{"formula": "InGa5AsSb5", "sg": "P3m1", "case": "neutral Sb vacancy (site 5 of 5), 36-atom cell, from the pure elements", "xc": "TM", "remark": "doubtful: it includes the strain energy of another functional's geometry", "formation energy [eV]": 1.47}
{"formula": "Y2Pt9Ag", "sg": "P4/mmm", "case": "neutral silver-on-platinum antisite (site 4 of 4), vs. pure elements, 24 atoms/cell", "xc": "MS-B86bl", "remark": "doubtful: it includes the strain energy of another functional's geometry", "formation energy [eV]": 0.28}
{"formula": "Sc2IrAl", "sg": "Fm-3m", "case": "neutral scandium vacancy, vs. pure elements, 32 atoms/cell", "xc": "r2SCAN+SOC", "formation energy [eV]": 0.83}
{"formula": "HfPdSi", "sg": "P2_1/m", "case": "neutral silicon vacancy (next to 6 Hf and 3 Pd), vs. pure elements, 36 atoms/cell", "xc": "MACE-MPA-0 (machine-learned potential)", "formation energy [eV]": 3.03}
{"formula": "MgZn5S3Te3", "sg": "P3m1", "case": "neutral Te vacancy (site 3 of 3), 36-atom cell, from the pure elements", "xc": "r2SCAN+D3(BJ)-ATM", "formation energy [eV]": 2.51}
{"formula": "CoCuAl6", "sg": "Pmmm", "case": "neutral Cu-on-Co antisite, 32-atom cell, from the pure elements", "xc": "TM", "remark": "doubtful: it includes the strain energy of another functional's geometry", "formation energy [eV]": 0.66}
{"formula": "LiCaUF8", "sg": "I-4", "case": "neutral fluorine vacancy (2-fold site), vs. pure elements, 33 atoms/cell", "xc": "SevenNet-0 (machine-learned potential)", "formation energy [eV]": 3.40}
{"formula": "Zr3Ru2Si4", "sg": "C2/m", "case": "neutral silicon vacancy (9-fold site), vs. pure elements, 27 atoms/cell", "xc": "HSE06", "remark": "doubtful: it includes the strain energy of another functional's geometry", "formation energy [eV]": 3.67}
{"formula": "CaCo3B2", "sg": "P6/mmm", "case": "neutral carbon at an interstitial site, vs. pure elements, 36 atoms/cell", "xc": "PET-OMat-S (machine-learned potential)", "formation energy [eV]": 1.71}
{"formula": "V6PtGa", "sg": "Pm-3", "case": "neutral vanadium vacancy, vs. pure elements, 32 atoms/cell", "xc": "PBEsol", "formation energy [eV]": 2.48}
{"formula": "X2-Sc2SiO5", "case": "neutral interstitial silicon, vs. pure elements, 32 atoms/cell", "xc": "r2SCAN", "formation energy [eV]": 5.07}
{"formula": "Cd4Hg2S5Se", "sg": "P3m1", "case": "neutral hydrogen at an interstitial site, vs. pure elements, 36 atoms/cell", "xc": "r2SCAN", "remark": "doubtful: the cell, or its vacuum, may be too small for this result", "formation energy [eV]": 1.13}
{"formula": "Sr2Pd4GeAs3", "sg": "P-4m2", "case": "neutral strontium vacancy, vs. pure elements, 30 atoms/cell", "xc": "r2SCAN", "formation energy [eV]": 3.98}
{"formula": "In7P4As2Sb", "sg": "Cm", "case": "neutral indium vacancy (site 6 of 7), vs. pure elements, 42 atoms/cell", "xc": "r2SCAN+D3(BJ)", "formation energy [eV]": 4.46}
{"formula": "In2AlPAs2", "sg": "P3m1", "case": "neutral indium-on-arsenic antisite (site 2 of 4), vs. pure elements, 48 atoms/cell", "xc": "AM05", "remark": "doubtful: it includes the strain energy of another functional's geometry", "formation energy [eV]": 2.57}
{"formula": "Li2SrSe2", "sg": "P-3m1", "case": "neutral strontium vacancy, vs. pure elements, 30 atoms/cell", "xc": "r2SCAN", "formation energy [eV]": 7.44}
{"formula": "TaNb7N5", "sg": "Amm2", "case": "neutral niobium vacancy (site 2 of 4), vs. pure elements, 26 atoms/cell", "xc": "PET-OMat-S (machine-learned potential)", "formation energy [eV]": 1.55}
{"formula": "Nb5W4Al", "sg": "P4/mmm", "case": "neutral niobium vacancy (next to 4 Al, 6 Nb and 4 W), vs. pure elements, 40 atoms/cell", "xc": "PET-OMAD-S (machine-learned potential)", "formation energy [eV]": 2.62}
{"formula": "HfVBr6", "sg": "P-31m", "case": "neutral Hf interstitial, 24-atom cell, from the pure elements", "xc": "MS0", "remark": "doubtful: it includes the strain energy of another functional's geometry", "formation energy [eV]": 2.61}
{"formula": "Y3Ru2Al9", "sg": "Immm", "case": "neutral yttrium vacancy (17-fold site), vs. pure elements, 42 atoms/cell", "xc": "r2SCAN", "formation energy [eV]": 4.37}
{"formula": "Ti4Al3", "sg": "Cmmm", "case": "neutral Ti vacancy (15-fold site), 28-atom cell, Al-rich", "xc": "LDA", "remark": "doubtful: it includes the strain energy of another functional's geometry", "formation energy [eV]": 2.92}
{"formula": "Ta3CSe3", "case": "neutral carbon vacancy in a sheet, vs. pure elements, 28 atoms/cell", "xc": "PBEsol", "formation energy [eV]": 2.46}
{"formula": "ordered PtS0.25Se0.75Te", "sg": "Pm", "case": "neutral selenium vacancy (site 2 of 3), vs. pure elements, 24 atoms/cell", "xc": "MACE-MPA-0 (machine-learned potential)", "remark": "doubtful: it includes the strain energy of another functional's geometry", "formation energy [eV]": 1.20}
{"formula": "La2Ir3RhGe4", "sg": "P-4m2", "case": "neutral iridium-on-germanium antisite (site 3 of 3), vs. pure elements, 30 atoms/cell", "xc": "r2SCAN-L", "remark": "doubtful: it includes the strain energy of another functional's geometry", "formation energy [eV]": 1.81}
{"formula": "InGa5N5Sb", "sg": "P3m1", "case": "neutral fluorine at an interstitial site, vs. pure elements, 36 atoms/cell", "xc": "SevenNet-l3i5 (machine-learned potential)", "remark": "doubtful: it relaxed to a cell whose proportions differ from the given one's by over 8%", "formation energy [eV]": -3.37}
{"formula": "GaAlS3", "sg": "Pnma", "case": "neutral Al-on-Ga antisite, 40-atom cell, from the pure elements", "xc": "optB86b-vdW", "remark": "doubtful: it includes the strain energy of another functional's geometry", "formation energy [eV]": -1.08}
{"formula": "CdSn2S3", "sg": "Imm2", "case": "neutral interstitial cadmium, vs. pure elements, 30 atoms/cell", "xc": "r2SCAN", "remark": "doubtful: it includes the strain energy of another functional's geometry", "formation energy [eV]": 1.17}
{"formula": "CaCu6O8", "sg": "Fm-3m", "case": "neutral H interstitial, 30-atom cell, from the pure elements", "xc": "PBEsol", "formation energy [eV]": -0.99}
{"formula": "ordered CdSe0.625Te0.375", "sg": "Pm", "case": "neutral tellurium-on-selenium antisite (site 2 of 5), vs. pure elements, 32 atoms/cell", "xc": "HSE06", "remark": "doubtful: it includes the strain energy of another functional's geometry", "formation energy [eV]": 0.37}
{"formula": "ordered Cd0.125Zn0.875O", "sg": "P3m1", "case": "neutral oxygen vacancy (site 1 of 8), vs. pure elements, 48 atoms/cell", "xc": "HSE06", "remark": "doubtful: it includes the strain energy of another functional's geometry", "formation energy [eV]": 4.04}
{"formula": "GaAlSb2", "sg": "C222", "case": "neutral Al vacancy (site 1 of 2), 24-atom cell, from the pure elements", "xc": "PBEsol", "formation energy [eV]": 2.16}
{"formula": "Ba2Mg3AlGe4", "sg": "P-4m2", "case": "neutral barium vacancy, vs. pure elements, 30 atoms/cell", "xc": "optB88-vdW", "remark": "doubtful: it includes the strain energy of another functional's geometry", "formation energy [eV]": 2.67}